Simulation summary

Crystal	Space group	Case	Functional	Result
Ba3Mg2As2F4	I4/mmm	-	HSE06	calculated min. direct gap 2.29 eV
TmCuTe2	P2/m	-	r2SCAN	formation enthalpy -1.03 eV atom⁻¹
Y3NiRh2 (12-32) surface	P-3m1	treated as non-magnetic	r2SCAN	vacuum work function 3.06 eV
Li6La5Se8	R-3m	-	r2SCAN+rVV10	mean atomic volume 23.3 Å³/atom